First-principles data

Compound; Symmetry; System; Method; Remark; Result
amorphous In-Ga-Zn-O (In:Ga:Zn = 4:2:3); -; "O atom (bonded to 1 In and 2 Ga; 3.79 Å from the defect) at an O vacancy holding one H (charge +1; as H on metal; the missing O was bonded to 2 In and 1 Zn; nearest metals In at 2.0 Å, Zn at 2.1 Å, In at 2.1 Å, Ga at 3.5 Å and In at 3.5 Å)"; r2SCAN; "such values missed their lab check; a learned potential made the glass"; "nuclear quadrupole coupling constant C_Q of ¹⁷O 3.33 MHz; asymmetry parameter of the nuclear quadrupole interaction 0.61"
gas-phase reaction As(OH)3 → As(OH)2 + OH; -; -; ωB97M(2)//PBE0-D3(BJ); not checked against measurements; ΔH_diss(298 K) of the bond 388.8 kJ/mol
the reaction H2O* + I* → HI* + OH* on Al/Ir-terminated IrAl(110); -; -; rev-vdW-DF2; the saddle is mainly another motion than the bond's breaking; "TS O···H distance (bond cleavage) 3.23 angstrom; forming H-I bond distance at the TS 1.67 angstrom; imaginary frequency of the transition state (magnitude, rigid slab) 57 1/cm; q_ads(TS), net Bader charge -0.64 e; ZPE(TS) − ZPE(reactant state) -0.15 eV"
amorphous MoO3 with 4.1 OH/nm² (model of the native oxide on Mo); -; "reaction [C2H3O2]* + Hf(NMe2)4 → NMe2* + [C2H3O2]Hf(NMe2)3* (Hf(NMe2)4 = tetrakis(dimethylamido)hafnium) at a full inhibitor layer of acetic acid (bound by AcOH + OH* → C2H3O2* + H2O; 4.1 per nm²), 1.46 nm² cell, gas at 10 Pa"; transition-state theory on HSE06-D3(BJ)//r2SCAN+rVV10; "not checked against measurements; a lower path may exist; from a constrained structure, not a true saddle; includes a rearrangement of the surface; one patch of a glass that a learned potential made; the reference layer relaxed to a lower form; with estimated vibrations"; "Arrhenius activation energy referenced to the adsorbed state at 250 °C 0.92 eV; log10[k(250 °C)/s⁻¹] for the adsorbed precursor state reacting 3.8"
InGaZnO4 in a low-density amorphous state at 4.75 g/cm³; -; "Ga atom (neighbours O at 1.81, 1.83 and 1.91 Å; H at 1.64 Å; nearest metal In at 3.14 Å; 1.64 Å from the defect) at an O vacancy holding two H (charge +2; as one H on metal and a hydroxyl; the missing O was bonded to 2 In and 1 Ga; nearest metals Ga at 1.7 Å, In at 2.0 Å, In at 2.4 Å, Ga at 3.3 Å and Zn at 3.8 Å)"; r2SCAN; "such values missed their lab check; a learned potential made the glass"; "C_Q(⁷¹Ga) 20.6 MHz; asymmetry parameter of the nuclear quadrupole interaction 0.52"
fluorinated (-111) surface of monoclinic HfO2 with 18.3 F atoms per nm²; -; reaction Hf* + 4 F* + 2 H2(g) → Hf vacancy + HfH2F2(g) + 2 HF(g) at a top Hf atom (originally bonded to already come out onto the surface, 6.3 Å from its site, and has 6 F), in a rebuilt form of the surface, 1.31 nm² cell; ωB97M-V//r2SCAN+rVV10; "r2SCAN+rVV10 missed its lab check on which materials etch; the surface has many rebuilt forms, and lower ones may exist; the surface is metastable, as it has a lower form"; overall reaction energy per atom removed 7.14 eV
Cu2O(100) with 5.6 bridging OH per nm² (a model of copper's native oxide), carrying the product of RuCp2 → C10H9Ru* + H* (by C-H scission, and then H2O leaves to the gas, taking the surface's OH with it); -; reaction Ru(C5H5)(C5H4)* + H2 → RuH(C5H4)* + CpH, 1.43 nm² cell, gas at 10 Pa; transition-state theory on HSE06-D3(BJ)//r2SCAN+rVV10; "not checked against measurements; its electronic state is in doubt; the precursor's own reaction is doubtful"; "log10(net TOF / s⁻¹) at 150 °C, without competing reactions -24.9; log10(net TOF / s⁻¹) at 250 °C, without competing reactions -18.6; log10(net TOF / s⁻¹) at 350 °C, without competing reactions -14.5; log10(net TOF / s⁻¹) at 450 °C, without competing reactions -11.5"
4H-SiC (P63mc) with a substitutional Ge concentration of 1.0×10²¹/cm³ (2.08% of C lattice sites); -; periodic array of neutral dopants, site beside 4 Si (quasi-cubic), at the undoped r2SCAN lattice, site symmetry 3m, no spin-orbit coupling; HSE06 on r2SCAN geometries; "not checked against measurements; another form is close in energy, and other methods may prefer it"; "EV(doped) − EV(undoped) with the host cores aligned 0.351 eV; spectral weight PKm(k) of the valence band edge state 52 %; germanium character of the valence band edge 19 %; energy shift of the bottom of the conduction band on doping, with the cores of the host atoms lined up 0.010 eV; CBM spectral weight 98 %; Ge character of the CBM 1.3 %"
aqueous cleavage of the Si-O bond of Si(OSi(OH)3)F2-OSi(OH)3 (a cluster model of SiO2) by H3PO4; -; 3 further explicit waters, etchant at 1 mol/L, associative path; PBE0-D3(BJ)/SMD//B3LYP-D4; "this method missed its lab check; the change with temperature is unreliable"; "log10 of the pseudo-first-order Eyring rate constant per bond in s⁻¹ at 80 °C and 1 mol/L etchant 4.8; log10 of the pseudo-first-order Eyring rate constant per bond in s⁻¹ at 160 °C and 1 mol/L etchant 4.2"
α-BeO; -; H in an interstitial position adjacent to H in an interstitial position (H_i–H_i), in its lowest form at each charge; DD-r2SCAN; "the pair may not be bound; not checked against measurements"; "(2+/0) defect level above the top of the valence band 5.14 eV; dε(+2/0)/dP, referenced to the VBM -6 meV/GPa; shift per unit pressure of the (+2/0) trap depth measured from the conduction band edge, EC − ET 57 meV/GPa"
adsorbate-free GaAs(001)-β2(2×4); -; "reaction AsH3(g) → AsH2* + H* (dissociative adsorption; AsH2 goes to the Ga atom and H to the As atom) at a threefold atom at the trench's edge and the dimer atom that it bears (bare Ga and bare As), 2.55 nm² cell"; r2SCAN+rVV10; this method missed its lab check on barriers; "activation barrier relative to the adsorbed state 1.04 eV; ETS − E(separated reactants) 0.37 eV; backward reaction barrier 1.33 eV"
Al(acac) adsorbed on Al-terminated θ-CuAl2(001); -; acac: acetylacetonate; rev-vdW-DF2; "this method missed its lab check; the surface itself rearranges"; energy of formation from Al(s), CH4(g), H2O(g) and H2(g) 3.00 eV
MoO2Cl2* + BH2* → MoO2Cl* + BH2Cl* on Mo(110); -; -; RPBE//rev-vdW-DF2; no saddle was found on the path; activation energy along the proposed path, from separately adsorbed reactants 0.97 eV
the aqueous equilibrium [NbOF4(H2O)]⁻ ⇌ [NbOF4(OH)]²⁻ + H⁺; -; -; DLPNO-CCSD(T)/CBS//B3LYP-D4 plus ωB97M-V/SMD solvation with no outer waters and a literature proton hydration energy; "the same calculation in ωB97M-V/SMD missed its lab check; the method's mean absolute error on like measurements is 4.4 log units"; ionisation constant pKa at 25 °C 11.9
cubic In2O3; -; vanadium at the In position, on the In site with 6 O neighbours at a mean 2.19 Å, net spin 1 μB at charge +1 and 2 μB at charge 0; r2SCAN + one-dimensional multiphonon theory with HSE06 coupling; "one charge would lose its carrier to a band; the host also self-traps holes; from an extrapolated curve; other routes probably dominate; such values missed their lab check badly, and real capture can be far faster"; σp(T = 300 K) for direct multiphonon capture of a hole at a defect of charge 0 1.5e-20 cm²
clean (100) surface of TiN; -; "surface Ti atom (bonded to 5 N, and to Cl of the adsorbate; 0.1 Å below the adsorbate-free surface's top heavy atom; one of 5 alike) beside intact adsorbed Si2Cl6, coverage 0.86 per nm²"; PBEsol ΔSCF on r2SCAN+rVV10 geometries; "its lab check passed, but had no case like this; partly dissociated, with a bond stretched by over 18%"; Ti 2p3/2 core-level shift with respect to the substrate line 0.18 eV
Al3Sc; Pm-3m; free-standing 1.02 nm thick (100) film, 5 atomic layers, both faces Al-terminated, with 6 Cl atoms/nm² adsorbed in an ordered layer on the top face; r2SCAN; -; "Cl height above the topmost atom of the film 1.91 angstrom; shortest Cl–Al adsorbate–substrate distance 2.39 angstrom"
bare C54-TiSi2(001); -; HfI4 adsorbed, 1.57 nm² cell; r2SCAN+rVV10; the slab has a lower form; "nearest-neighbor distance from the molecule's Hf to surface Si 2.58 angstrom; nearest-neighbor distance from the molecule's I to surface Ti 2.85 angstrom; largest relative Hf–I bond length change (elongation) in the adsorbed molecule 15 %; net charge of the adsorbed molecule by Bader charge analysis -0.77 e"
clean (110) facet of W; -; "HfCl4 adsorbed on a full inhibitor layer of ethanol (bound by EtOH → C2H5O* + ½ H2; 6.7 per nm²), less one molecule per cell,, 1.48 nm² cell"; r2SCAN+rVV10; "not checked against measurements; it binds more strongly between the inhibitors; the reference layer relaxed to a lower form"; energy change on adsorption of the intact molecule (negative if bound) -0.39 eV
Cl adsorbed on clean Pt(110), coverage 9.2 nm⁻²; -; 0.87 nm² cell; r2SCAN+rVV10; "its electronic state is in doubt; r2SCAN+rVV10's magnetism here may be an artefact"; back bonds broken per computational cell 0.0
alpha-quartz SiO2; -; As at the Si position adjacent to H in an interstitial position (As_Si–H_i), charge 0, C1 symmetry, local vibrational mode: the 3rd highest of 4, in a phonon gap; r2SCAN; its lab check passed, but had no case like this; "harmonic frequency shift on replacing the defect's hydrogen with deuterium -4.7 1/cm; harmonic H/D frequency ratio with the defect's H replaced by D 1.005"
ZrO2 doped with 6.25% Mo (cation-site basis) in the polar orthorhombic Pca2_1 phase, with 3.12% cation vacancies (cation-site basis) as charge compensation; -; stress-free, one quasi-random Zr29Mo2O64 cell, single domain, axis 1 the long one and 3 along the polarization as counted from fluorite; r2SCAN+rVV10; not checked against measurements; "e33 -2.00 C/m²; e31 -2.95 C/m²; e32 -2.34 C/m²; e15 -0.40 C/m²; e24 0.58 C/m²"
H-passivated Ge(100)-2×1 with each dimer atom bonded to one H; -; reaction Ge-H* + SnCl4 → Ge-Cl* + SnHCl3, 1.28 nm² cell; HSE06-D3(BJ)//r2SCAN+rVV10; r2SCAN+rVV10 missed its lab check on barriers; "activation energy from the adsorbed state 0.92 eV; energy of the transition state with respect to the separated reactants 0.28 eV"
Sc(acac)3 adsorbed on Sc/Si-terminated ScSi(010) (axes c < a < b); -; acac: acetylacetonate; detailed balance with unit sticking on RPBE//rev-vdW-DF2; "the same calculation in rev-vdW-DF2 missed its lab check on binding energies; the program warned about an electronic state"; "base-10 logarithm of the desorption rate constant in s⁻¹ at 200 °C -1.7; base-10 logarithm of the desorption rate constant in s⁻¹ at 300 °C 2.5; base-10 logarithm of the desorption rate constant in s⁻¹ at 400 °C 5.4"